clean (0001) surface of cobalt, surface Co atom (bonded to H and 9 Co; 0.1 Å above the adsorbate-free surface's top heavy atom) beside intact adsorbed SiH(NMe2)3, coverage 1.19 per nm² by r²SCAN on r²SCAN+rVV10 geometries (remark: at best metastable, as a reacted form is lower) -> Bader charge of Co (ground state) 0.00 e, Bader charge of Co (with the core hole, counting its charge) -0.09 e, local spin moment of Co (ground state) 1.71 μB, local spin moment of Co (with the core hole) 0.46 μB